amorphous SiO2 with 4.1 OH per nm², C atom (in a molecule with no bond to the surface; bonded to H, 2 C and Hf; one of 10 alike) of intact adsorbed HfCp2Cl2, coverage 0.69 per nm²
functional: r2SCAN ΔSCF on r2SCAN+rVV10 geometries
remark: its lab check passed, but had no case like this; one small patch, and a learned potential made the glass; the surface is metastable, as it has a lower form
C 1s XPS binding energy referred to the vacuum level of the surface before adsorption and calibrated to a single measured peak: 290.07 eV